Computed values

formula  space group  system  theory  remark  result
gas-phase ion-pair formation e⁻ + P(tBu)Cl2 → P(tBu)Cl⁺ + Cl⁻ + e⁻  -  -  CCSD(T)//ωB97X-D3(BJ)  not checked against measurements  thermochemical threshold at 0 K 7.78 eV
wurtzite AlN with 25% Sc on the cation sublattice  -  (0001) film at +1% biaxial strain, one quasi-random Al36Sc12N48 cell, single domain  DFT (LDA)  not checked against measurements  out-of-plane d33,f of a substrate-clamped film 14.14 pm/V
β-Si3N4  P63/m  Ge on Si's site next to Si on N's site, charge +3, Cs symmetry, local vibrational mode: the 4th highest of 4, mostly of atoms other than the defect's Si, in a phonon gap  DFT-r2SCAN  may lie within the host's longitudinal optical band  fraction of the mode's kinetic energy on one N atom 1.85 Å from the defect Si atom 0.55; KE(N)/KE(mode) for N at 1.74 Å from defect Si (higher ratio of 2 such atoms) 0.05; mode kinetic energy fraction on N at 1.74 Å from the defect Si atom (lower value of 2 such neighbors) 0.05; fraction of the mode's kinetic energy on one N atom 1.66 Å from the defect Si atom 0.04; fraction of the mode's kinetic energy on one Si atom 2.47 Å from the defect Si atom 0.04; mode kinetic energy fraction on the defect Si 0.04
bare NiAl(110) surface  -  surface Al atom (bonded to 6 Ni and 4 Al, and to Se of the adsorbate; level with the adsorbate-free surface's top heavy atom; one of 2 alike) beside reacted H2Se (split into Se (on Al and Ni) and 2 × H (on Ni)), coverage 1.08 per nm²  r²SCAN ΔSCF on r²SCAN+rVV10 geometries  its lab check passed, but had no case like this; its calibration, in a metal, may not carry over; other products may be lower  binding energy Eb of the aluminum 2p3/2 level with respect to the Fermi energy after calibration to one experimental line 72.78 eV
clean Si(111)-2×2 with adatoms  -  band of the antisymmetric deformation of SiH3 bonded to Si (2 modes per cell) at the reacting site after the step SiH4(g) → SiH3* + H* (at an adatom and the nearest rest atom (bare Si and bare Si)), 1.5 nm² cell  r²SCAN+rVV10  not checked against measurements; this method's intensities are noisy on Si and Ge, and weak ones by twofold or more; the product may have lower forms  IIR per cell (E ⊥ surface) 0.6 km/mol
solid phase of AsCl₃  -  molecular crystal, space group P212121, 4 formula units per primitive cell  rev-vdW-DF2  -  ρ 2.723 g/cm^3; smallest unit cell dimension 4.079 Å; intermediate lattice parameter 9.484 Å; longest cell axis length 11.432 Å; lowest zone-center optical phonon frequency 28 cm⁻¹
hydrolysis of Si(OSiH₃)(NH₂)₂-NHSiH₃ (a SiON cluster model) at the Si-N bond by liquid water  -  3 further explicit waters, in pure water, associative path  ωB97M-V/SMD//B3LYP-D4  this method missed its lab check  free energy of the product complex with respect to the isolated reactants at 25 °C -32.9 kJ/mol
the gas-phase dissociative ionization e⁻ + GeO(OH) → GeO + OH⁺ + 2 e⁻  -  -  B2GP-PLYP-D3(BJ)//ωB97X-D3(BJ)  not checked against measurements  thermochemical threshold at 0 K 14.30 eV
rutile cell of 8 TiO₂ formula units in which 2 La and 1 Mo occupy Ti sites  -  lowest arrangement found, stress-free, space group P1, the ideal rutile cell's axes a ≤ b  PBEsol on r²SCAN+rVV10 geometries  not checked against measurements; the rutile cell is partly reconstructed  average Born effective charge of La along the a axis 4.50 e; mean Born charge of lanthanum in the b direction 4.46 e; mean lanthanum Born dynamical charge along c 5.08 e; average Born effective charge of Ti along the a axis 4.87 e; mean Born charge of titanium in the b direction 4.69 e; mean titanium Born dynamical charge along c 4.91 e
amorphous In-Ga oxide (In:Ga = 1:1)  -  O atom (bonded to 2 In and 1 Ga; 3.30 Å from the defect) at an O vacancy (charge 0; the missing O was bonded to 1 In and 2 Ga; nearest metals Ga at 1.6 Å, In at 2.2 Å, Ga at 3.1 Å, Ga at 3.7 Å and In at 3.8 Å)  DFT-r2SCAN  such values missed their lab check; a learned potential made the glass  oxygen-17 quadrupolar coupling C_Q 4.81 MHz; electric field gradient asymmetry parameter 0.45
ZnInGaO₄  R3m, #160  O-site P, ordered model, (3 Ga + 1 Zn)-coordinated O site, charge +1, P relaxed off the site, no free-carrier scattering, 1e20 defects/cm³, averaged over directions  r²SCAN + T-matrix and Boltzmann transport  this method missed its lab check on dopants that give free carriers; the defect's scattering is probably a little low; the real, disordered material conducts heat much less well; probably a little high, from the phonon mesh  suppression of the phonon thermal conductivity at 300 K 24 %; 1/κ_defective − 1/κ_pristine at 300 K 13 m K/kW
SiH₃Cl* → SiH₃* + Cl* on W(110)  -  -  harmonic transition-state theory on r²SCAN+rVV10//rev-vdW-DF2  the same calculation in rev-vdW-DF2 missed its lab check on barriers; it probably has a faster way to split; only an estimate, as no saddle converged  decadic logarithm of the forward rate coefficient in s⁻¹ at 200 °C 9.8; decadic logarithm of the forward rate coefficient in s⁻¹ at 300 °C 10.4; decadic logarithm of the forward rate coefficient in s⁻¹ at 400 °C 10.8; log10 kb (s⁻¹ per site, unit coverages) at 300 °C 3.3; log10 of the reactive sticking probability at 300 °C 0.0
amorphous TiO2 with 4.1 OH per nm², carrying the product of O-H* + MoO2Cl2 → O-MoO2Cl* + HCl  -  reaction MoO2Cl* + H2 → MoHOCl(OH)*, 1.46 nm² cell, gas at 10 Pa  transition-state theory on rev-vdW-DF2//r²SCAN+rVV10  not checked against measurements; one patch of a glass that a learned potential made; the precursor's own reaction is doubtful; with estimated vibrations  log10[k(250 °C)/s⁻¹] for the adsorbed precursor state reacting -5.6
RuAl  Pm-3m, #221  free-standing (110) slab, 1.9 nm thick,, 9 atomic layers, with 7.9 O atoms/nm² adsorbed in an ordered layer on the top face  RPBE on rescaled r²SCAN geometries  not checked against measurements  adsorption energy per O atom relative to ½ O₂ (negative = bound, no ZPE) -2.81 eV
ZrO₂(-111) (monoclinic, fluorinated surface, 18.0 F/nm²)  -  ligand transfer F* + GaCl3 → Cl* + GaFCl2, which hands Cl to a top Zr atom (originally bonded to 5 F and 3 O), 1.33 nm² cell  r²SCAN+rVV10  the starting site has a lower form; the surface is metastable, as it has a lower form  ZPE correction to the adsorption energy before reaction 0.03 eV
amorphous phase of In-Ga-Zn-O with 2:1:2 cation stoichiometry  -  In atom (neighbours O at 2.02, 2.06, 2.07 and 2.21 Å; nearest metal Zn at 3.22 Å; 4.46 Å from the defect) at an O vacancy (charge +1; the missing O was bonded to 1 In and 3 Zn; nearest metals In at 2.2 Å, Zn at 2.2 Å, Zn at 2.3 Å, Zn at 2.5 Å and Zn at 3.7 Å)  HSE06 on r²SCAN geometries  not checked against measurements; a learned potential made the glass; it may ionize in a larger cell; this method's Ga and In couplings were 30 to 70% too small in two measured radicals; the isotropic part lacks core polarization; this form is never the stable one in HSE06  ¹¹⁵In Fermi contact hyperfine coupling 73.6 MHz; ¹¹⁵In HFCC (smallest-magnitude principal component) 71.1 MHz; second-strongest principal hyperfine coupling to the indium-115 nucleus 71.3 MHz; principal ¹¹⁵In hyperfine coupling constant of greatest magnitude 78.5 MHz
Ge  -  F–H defect pair (Fᵢ–Hᵢ), at the measured lattice, charge 0, atom: F with 1 Ge at 1.90 Å, part of the defect  r²SCAN ΔSCF  such values missed their lab check, which had only other elements; one k-point can split like atoms by about 0.3 eV  F 1s core-level binding energy shift relative to interstitial F in charge state -1 1.69 eV; initial-state component of the F 1s XPS chemical shift, referenced to the fluorine interstitial in the -1 charge state 1.47 eV; final-state component of the F 1s CLS (vs. F_i with q = -1) 0.22 eV
dissociation of SiH₃N(C(CH₃)(NCH₃))(CH₃)* into SiH₂N(C(CH₃)(NCH₃))(CH₃)* and H* on Co/Si-terminated CoSi(100)  -  -  r²SCAN+rVV10//rev-vdW-DF2  not checked against measurements; the slab's lower magnetic state isn't used  ΔrE for separately adsorbed species -0.13 eV
amorphous SiO2 with 4.1 OH per nm²  -  reaction O-H* + Ru(C6H6)(chd) → O-Ru(chd)(C6H6·H)* (Ru(C6H6)(chd) = (benzene)(1,3-cyclohexadiene)ruthenium), 1.45 nm² cell  r²SCAN+rVV10  not checked against measurements; one patch of a glass that a learned potential made; the slab has a lower form  energy change of reaction from isolated reactants to adsorbed products -0.20 eV
amorphous In-Ga-Zn oxide (In:Ga:Zn = 3:1:2)  -  O atom (neighbours Ga at 1.87 Å (which has 4 O), In at 2.21 Å (5 O), In at 2.34 Å (5 O), In at 2.52 Å (6 O); 2.53 Å from the defect) at an O vacancy holding one H (charge +1; as H on metal; the missing O was bonded to 2 In, 1 Ga and 1 Zn; nearest metals Zn at 2.0 Å, In at 2.1 Å, Ga at 2.3 Å, In at 2.5 Å and Zn at 3.2 Å)  LAK on r²SCAN geometries  such values missed their lab check; a learned potential made the glass  oxygen-17 quadrupolar coupling C_Q -2.19 MHz; electric field gradient asymmetry parameter 0.54
β-Ga₂O₃  -  Ga-site Mg, octahedral Ga site, charge -1, no free-carrier scattering, 1e20 defects/cm³, averaged over directions  PBEsol (partly with r²SCAN force constants) + T-matrix and Boltzmann transport  the same calculation in r2SCAN missed its lab check on dopants that give free carriers  κL (300 K, defect mass perturbation only) 16.5 W/m-K
amorphous phase of In-Ga-Zn-O with 1:3:2 cation stoichiometry  -  11 O atoms (those within 4 Å of the defect) at interstitial H (charge -1; as H on metal; nearest metals Zn at 1.8 Å, In at 1.9 Å, Ga at 2.7 Å, In at 3.2 Å and Ga at 3.2 Å)  DFT-r2SCAN  not checked against measurements; a learned potential made the glass; usually not the lowest form at this charge; without the cell's charged background, about 0.2 eV higher per unit of positive charge  average initial-state O 1s core-level binding energy shift relative to the same atoms in the defect-free structure -0.08 eV
ZnO  -  Cu–vacancy defect pair (Cu_Zn–v_O), in its lowest form at each charge  DFT-HSE06  not checked against measurements  ΔEf (q = +1, EF = E_VBM) at a hydrostatic volume change ΔV/V0 = -1.5% 148 meV; ΔEf (q = +1, EF = E_VBM) at a hydrostatic volume change ΔV/V0 = +1.5% -159 meV; change in defect formation energy at +2% biaxial strain in the (001) plane for charge state +1, with the Fermi level at the VBM -331 meV; ΔE_form (-1% strain, uniaxial stress ∥ [100], q = +1, EF at VBM, most stable orientation) 49 meV; ΔE_form (+1% strain, uniaxial stress ∥ [100], q = +1, EF at VBM, most stable orientation) -40 meV
zinc blende Si₀.₅Ge₀.₅  -  interstitial Ta atom, an ordered alloy, in the lowest form on its migration path  DFT-r2SCAN  not checked against measurements  lowest principal value of the force dipole tensor at defect charge q = 0 (positive when it dilates the crystal) 4.5 eV; P2 (q = 0), elastic dipole tensor eigenvalue with P1 ≤ P2 ≤ P3 (positive for expansion) 4.5 eV; P1 in the 0 charge state (elastic dipole principal values ordered P1 ≥ P2 ≥ P3, positive for dilatation of the crystal) 6.3 eV